Task: estimate the PBE+D3(BJ) result for WSTe (P-6m2) (+2.4% isotropic strain within the (0001) plane).
Answer: lowest q = 0 optical phonon frequency ν_opt (minus sign if imaginary) 28.79 cm⁻¹